First-principles data

Crystal & Symmetry & Method & Remark & Structural energy difference relative to the C2 form [meV atom⁻¹] \\
\hline
TeSe2 & Cmmm & LDA & doubtful: it includes the strain energy of another functional's geometry & 58.45 \\
TeS2 & R-3m & rev-vdW-DF2 & doubtful: two programs disagree under rev-vdW-DF2 & 21.96 \\